{"compound": "hydroxylated α-Al₂O₃(0001) surface bearing 15.3 bridging OH per nm²", "system": "reaction O-Ti(OiPr)3* + H2O → O-Ti(OH)(OiPr)2* + iPrOH (co-reactant's ligand exchange; following O-H* + Ti(OiPr)4 → O-Ti(OiPr)3* + iPrOH; the grafted Ti is bonded to one O and two OH of the surface), A_cell = 1.37 nm²", "method": "r2SCAN+rVV10", "highest occupied level of the slab (after the step, with any gaseous product gone, relative to vacuum) [eV]": -5.67, "lowest unoccupied level of the slab (after the step, with any gaseous product gone, relative to vacuum) [eV]": -1.67, "change in the cell's outward dipole (after the step, with any gaseous product gone, from the surface before the step) [e Å]": 0.09}
{"compound": "amorphous SiO2 with 4.1 OH per nm²", "system": "reaction (O)2Ta(NMe2)3* + H2O → (O)2Ta(NMe2)2(OH)* + HNMe2 (co-reactant's ligand exchange; following O-H* + Ta(NMe2)5 → O-Ta(NMe2)4* + HNMe2 and then O-H* + O-Ta(NMe2)4* → (O)2Ta(NMe2)3* + HNMe2; the grafted Ta is bonded to two O of the surface), 1.45 nm² cell", "method": "r2SCAN+rVV10", "remark": "one patch of a glass that a learned potential made", "highest occupied level of the slab (after the step, with any gaseous product gone, relative to vacuum) [eV]": -5.81, "lowest unoccupied level of the slab (after the step, with any gaseous product gone, relative to vacuum) [eV]": -1.96, "change in the cell's outward dipole (after the step, with any gaseous product gone, from the surface before the step) [e Å]": -0.30}
{"compound": "Ge(110), with one F on each top Ge atom", "system": "etch step (*Ge)(*GeF)GeF2 + HF(g) → (*GeF)GeF3 + *GeH (HF breaking the Ge-Ge back bond; once the site has reacted with 1 F2), 1.36 nm² cell", "method": "r2SCAN+rVV10", "remark": "its k-points omit Γ, so the gap may be too wide", "highest occupied level of the slab (before the step, relative to vacuum) [eV]": -7.65, "lowest unoccupied level of the slab (before the step, relative to vacuum) [eV]": -5.65}
{"compound": "Si₀.₅Ge₀.₅(100)-(2×1):H (one H per dimer atom)", "system": "etch step (*Si)Si(OH)3 + H2O(g) → *SiH + Si(OH)4(g) (H2O breaking the last Si-Si back bond; once the site has reacted with 2 H2O), Si site with initial bond lengths Si–O 1.63, 1.64, 1.64 Å and Si–Si 2.35 Å, 2.35 Å bond cleaved, 1.22 nm² cell", "method": "r2SCAN+rVV10", "remark": "its k-points omit Γ, so the gap may be too wide; one random arrangement of the alloy", "highest occupied level of the slab (before the step, relative to vacuum) [eV]": -5.15, "lowest unoccupied level of the slab (before the step, relative to vacuum) [eV]": -3.35}
{"compound": "β-Si₃N₄(0001) terminated with 6.0 NH₂ and 6.0 NH groups per nm²", "system": "reaction Ta-N-H* + AlCl3 → Ta-N-AlCl2* + HCl (next cycle's ligand exchange; following N-H* + TaCl5 → N-TaCl4* + HCl and then N-TaCl4* + NH3 → N-TaCl3(NH2)* + HCl and then N-TaCl3(NH2)* + NH3 → N-TaCl2(NH2)2* + HCl and then N-TaCl2(NH2)2* + NH3 → N-TaCl(NH2)3* + HCl and then N-TaCl(NH2)3* + NH3 → N-Ta(NH2)4* + HCl; the grafted Ta is bonded to one NH of the surface), A_cell = 1.50 nm²", "method": "r2SCAN+rVV10", "highest occupied level of the slab (before the step, relative to vacuum) [eV]": -4.36, "lowest unoccupied level of the slab (before the step, relative to vacuum) [eV]": -0.98, "highest occupied level of the slab (after the step, with any gaseous product gone, relative to vacuum) [eV]": -4.93, "lowest unoccupied level of the slab (after the step, with any gaseous product gone, relative to vacuum) [eV]": -1.77}
{"compound": "Si(111), with one Br on each top Si atom", "system": "etch step (*Si)3SiBr + MeOH(g) → (*Si)3Si(OCH3) + HBr(g) (MeOH replacing Br), 1.15 nm² cell", "method": "r2SCAN+rVV10", "remark": "its k-points omit Γ, so the gap may be too wide", "highest occupied level of the slab (before the step, relative to vacuum) [eV]": -5.68, "lowest unoccupied level of the slab (before the step, relative to vacuum) [eV]": -4.40, "highest occupied level of the slab (after the step, with any gaseous product gone, relative to vacuum) [eV]": -5.49}
{"compound": "fluorinated bixbyite Y2O3(111), with 3.1 bridging F per nm²", "system": "etch step *YF2 + HF(g) → *YF2-F + H (on 1 O) (HF splitting its H-F bond), 1.94 nm² cell", "method": "r2SCAN+rVV10", "highest occupied level of the slab (before the step, relative to vacuum) [eV]": -6.08, "lowest unoccupied level of the slab (before the step, relative to vacuum) [eV]": -1.84}
{"compound": "H-covered AlN(0001)", "system": "neutral P atom on N's site, H on three of every four top atoms, 1.00 nm² cell", "method": "r2SCAN+rVV10", "remark": "includes a rearrangement of the surface; its k-points omit Γ, so the gap may be too wide", "highest occupied level of the slab (with P in the second atomic layer, relative to vacuum) [eV]": -7.62, "lowest unoccupied level of the slab (with P in the second atomic layer, relative to vacuum) [eV]": -3.65, "highest occupied level of the slab (with P in the sixth atomic layer, relative to vacuum) [eV]": -8.15, "lowest unoccupied level of the slab (with P in the sixth atomic layer, relative to vacuum) [eV]": -4.18}